We ran HSE on a near-interface Ga vacancy, HfO2 on (0001) GaN (d = 4.2 Å from interface 2 into GaN, (000-1) N-face of GaN abutting HfO2, NN: 4 N) (remark: one site in one model; a metastable level; this method missed its lab check) and found that its vertical transition level relative to the valence band maximum of GaN, q = 0 → -1 is 1.80 eV, its E(q = -1, geometry of q = 0) − E(q = -1, relaxed geometry) is 0.48 eV, its vertical transition level relative to the valence band maximum of GaN, q = -1 → 0 is 0.73 eV, its E(q = 0, geometry of q = -1) − E(q = 0, relaxed geometry) is 0.59 eV and its ΔQ (0/-1) is 4.1 amu^½ Å.
When a substitutional La impurity at the Zn site (LaZn) in MgZn7Se8 (F-43m) (ordered alloy, 4b site with 4 Se nearest neighbors at an average distance of 2.47 Å, chemical potentials set to those of the pure elements) is calculated with HSE (remark: a hybrid suits this metal reservoir poorly; not checked against measurements), the formation energy with the Fermi level at midgap is -1.69 eV, the thermodynamically stable charge state at EF = E_VBM + Eg/2 is 1 e and the charge-state +1 formation energy (EF at the VB maximum) is -2.94 eV.
When a substitutional Nb impurity at the Si site (NbSi) in beta-silicon nitride is calculated with HSE, the closest niobium–nitrogen distance, charge state -3 is 1.77 Å and the magnitude of the Nb displacement from its lattice site for defect charge -3 is 0.84 Å.
We ran rev-vdW-DF2 on the band of the twist of CH2 bonded to C and two Mo (mixed with the twist of CH2 bonded to C and three Mo; rock of CH2 bonded to C and two Mo; one mode per cell) at the reacting site after the step Et* → CH2=CH2* + H* (earlier: Et is adsorbed alone) on bare (110)-oriented Mo (cell covering 1.1 square nanometres) (remark: such values missed their lab check in r2SCAN+rVV10; the product may have lower forms) and found that its ω_harm is 1090 cm-1.
When an O vacancy near the interface of SiO2 on the polar faces of 4H-SiC (5.2 Å into the amorphous SiO2 from interface 1, the Si face, (0001), of 4H-SiC against SiO2, total charge 0, reaction: Si-Si + a free H atom → Si• + H-Si, or a bridge of H) is calculated with RPBE (remark: one path at one site in one model; more than one step, with one saddle converged; not checked against measurements), the transition-state energy with respect to the separated neutral site and free H atom is 0.27 eV.
We ran DD-r2SCAN on the complex formed by a H interstitial and a substitutional Si atom (H_i–Si_Ge) in germanium (μ_tot(q = +1) = 0 μB, μ_tot(q = 0) = 1 μB) (remark: one charge is never the lowest (negative U)) and found that its donor level (+/0) above Ev is 0.56 eV and its donor ionization energy (+/0) is 0.14 eV.
When a substitutional Cr impurity at the Al site (CrAl) in aluminum nitride (μ_tot(q = +1) = 2 μB, μ_tot(q = 0) = 3 μB) is calculated with r²SCAN (remark: this method missed its lab check), the donor level (+/0) above Ev is 2.24 eV and the donor ionization energy (+/0) is 2.67 eV.
We ran r²SCAN on interstitial Mo in amorphous Ta3N5 (charge state q = +3, lowest-energy site per supercell, averaged over supercells) (remark: this method missed its lab check; a learned potential made the glass) and found that its dNN of Mo is 1.96 Å.